DFT results

crystal & space group & system & theory & remark & result \\
\hline
AgSbH$_{6}$ & Fm-3m & - & WC & - & computed band gap 0.00 eV \\
Nb4Ru5Zn & P4/mmm & (110) surface, 4.4 Å film & HSE06 & - & work function 4.51 eV \\
Mg$_{2}$HgSe$_{3}$(010) slab & Cc & 19.1 Å film & MACE-MPA-0 (machine-learned potential) & - & surface energy 0.29 J/m2 \\
SrLaCo(001) slab & Cmcm & 3.9 Å film & HSE06 & doubtful: it includes the strain energy of another functional's geometry & surface energy 0.53 J/m2 \\
stannite-type Cu$_{2}$ZnGeTe$_{4}$ & - & tin atom occupying a tellurium lattice site, 1 in 16 & r²SCAN+rVV10 & - & substitution energy 1.45 eV \\
WNi$_{3}$Zn$_{2}$(101) slab & P4/mmm & 7.7 Å film & r2SCAN & - & mean distance to the nearest neighbour 2.462 Å; distance between the film's outermost nuclei 6.863 Å; shortest distance between two atoms 2.425 Å \\
linzhiite (FeSi$_{2}$) & - & gallium atom occupying a silicon lattice site, 1 in 16 & r2SCAN & - & density of states within about 0.4 eV of the Fermi level 0.284 states/eV per atom \\
Ga$_{6}$As$_{3}$P$_{2}$Sb & Cm & - & r2SCAN & - & volume 23.0 Å³/atom \\
LaNi$_{2}$Zn$_{5}$(010) slab & Immm & 7.2 Å film & r²SCAN+rVV10 & - & density of states within about 0.2 eV of the Fermi level 0.518 states/eV per atom \\
Hf$_{3}$Ta$_{3}$NbC$_{7}$ & P1 & - & r²SCAN+SOC & - & density of states within about 0.4 eV of the Fermi level 0.261 states/eV per atom \\
In6P2As3Sb & P3m1 & neutral Sb-on-In antisite (site 3 of 6), 36-atom cell & BEEF-vdW & - & density of states within about 0.4 eV of the Fermi level 0.463 states/eV per atom \\
Cd3Hg2S5 & Imm2 & - & r2SCAN & - & hole mass (harmonic mean over directions) 0.244 m_e \\